Simulation summary

Within r2SCAN, In2Ge2Ga2TeSe5 (Amm2, #38) (remark: doubtful: the cell and its end members may not have kept one structure) is found to have a ΔE_mix vs. I4mm InGeGaTe3 and I4mm InGeGaSe3 of -4.801 meV atom⁻¹.